First-principles data

PBEsol predicts that I substituting for Te in Y2TeS (R3m) (1 in 13) has a substitution energy of 0.85 eV.

HSE06 predicts that the (001) surface of MgAgCl3 (P21/m) (17.7 Å film) has a calculated band gap of 3.98 eV.

LDA predicts that the (001) surface plane of SnF<sub>3</sub> (#225) (film thickness 8.7 Å) has an electron affinity of 4.68 eV.

r2SCAN+rVV10 predicts that a neutral Te antisite on the Ti site (Te<sub>Ti</sub>) in TiMoS<sub>2</sub>Te<sub>2</sub> (#187) (24 atoms per supercell) has a density of states within about 0.4 eV of the Fermi level of 0.464 states/eV per atom, a net spin moment of the cell of 0.000 μB and a largest spin moment on one atom of 0.000 μB.